Computed values

RPBE predicts that interstitial Al in CoSi2 [Fm-3m] (remark: not checked against measurements) has a relative formation energy of Al (most stable site = 0) under extreme Co-rich conditions, at which a native defect forms at no energy cost of 1.20 eV, a relative formation energy of Al (most stable site = 0) under extreme Si-rich conditions, at which a native defect forms at no energy cost of 0.74 eV and a formation energy above that of the most favorable Al site, for chemical potentials at the middle of their allowed range of 0.97 eV.
transition-state theory on HSE06-D3(BJ)//r2SCAN+rVV10 predicts that the reaction O-H* + HBpin → O-B(pin)* + H2 (HBpin = pinacolborane) on non-crystalline SiO₂ with 4.1 surface OH groups per square nanometer (1.45 nm² periodic slab, gas held at 10 Pa) (remark: r2SCAN+rVV10 missed its lab check on sticking probabilities; one patch of a glass that a learned potential made; the slab has a lower form) has an Arrhenius activation energy referenced to the adsorbed state at 250 °C of 1.23 eV, a log10 k_fwd (k_fwd in s⁻¹, adsorbed reactant) at 250 °C of -0.6, a log10 of the reverse rate constant in s⁻¹ at 250 °C of -2.4 and a base-10 logarithm of the reactive sticking coefficient, 250 °C of -8.6.
r2SCAN+rVV10 gives a bilayer of GaSe-type Ga2SSe (Se-Ga-Ga-S from the bottom) on H-MoTe2 in AbA BaaB stacking (sites lettered from the bottom, anions in capitals, strained to a common lattice) (remark: not checked against measurements) a van der Waals gap (distance between facing atomic planes) of 3.450 Å, a Δφ (electrostatic potential in vacuum, above minus below) of -166.5 mV, an in-plane rigid-layer mode frequency of 14.4 1/cm, a rigid-layer breathing mode frequency of 25.9 1/cm and an areal density of electrons transferred from the bottom to the top layer of -0.90 ×10¹² cm⁻².
r2SCAN with HSE06 band edges predicts that a Mnᵢ center in ZrO₂ [#137] (remark: a lower state may be missing; less sure for a partly filled d or f shell; the host's gap may be too narrow) has a charge-state transition level (3+/2+) referenced to the VBM of 3.26 eV, a charge-state transition level (3+/2+) under the CBM of 2.45 eV, a charge-state transition level (2+/+) referenced to the VBM of 3.89 eV, a charge-state transition level (2+/+) under the CBM of 1.82 eV, a charge-state transition level (+/0) referenced to the VBM of 4.22 eV and a charge-state transition level (+/0) under the CBM of 1.49 eV.